[r2SCAN] Pd6SiSb2 [P-62m], (11-21) surface: surface energy = 0.88 J/m^2
[r2SCAN] (110) Fe₈Co₇Ni surface [P4/mmm]: surface energy = 2.52 J/m^2
[r2SCAN] (112̄0) Cs₅SiAs₃ surface [P6̄2m]: surface energy = 0.19 J/m^2
[r2SCAN] (101̄2) Ba₃Hf₂TiS₉ surface [P6₃/mmc] (remark: perhaps lowered by a distortion): surface energy = 0.61 J/m^2
[r2SCAN] (211) Al₂WN₄ surface [I4̄2d] (remark: may be polar): surface energy = 2.44 J/m^2
[r2SCAN] (112) Li₂Ti₃Pd₂CuIn₃ surface [I4̄m2]: surface energy = 1.47 J/m^2
[r2SCAN] Fe3Co2Ir3 [R-3m], (41-50) surface: surface energy = 2.59 J/m^2
[r2SCAN] (101̄7) Nb₄CAs₃ surface [P6₃/mmc]: surface energy = 1.97 J/m^2
[r2SCAN+rVV10] (110) Nb₃Sb₂Te₅ surface [I4̄3m] (remark: may be polar): surface energy = 1.09 J/m^2
[r2SCAN] (101̄6) AlSi₃C₃N surface [P3m1] (remark: may be polar): surface energy = 3.26 J/m^2
[r2SCAN+rVV10] (110) InAl₃As₄ surface [I4̄2m]: surface energy = 0.91 J/m^2
[r2SCAN+rVV10] (201) IrTe₂ surface [Pa3̄]: surface energy = 0.74 J/m^2
[r2SCAN+rVV10] (012) Tl₅SrTiNbSe₈ surface [P2₁2₁2]: surface energy = 0.31 J/m^2
[PBEsol] (101̄0) RhSn surface [P6̄2m]: surface energy = 1.53 J/m^2
[r2SCAN] (213̄1) ScAl₃Se₆ surface [P3̄1c]: surface energy = 0.34 J/m^2
[r2SCAN] (100) TaNiIr surface [Pnma], ISPIN = 1: surface energy = 2.44 J/m^2